Calculated properties

crystal, symmetry, theory, formation energy from the elements [eV atom⁻¹]
Mo4Se7Te, Pm, PBE+D3(BJ), -0.63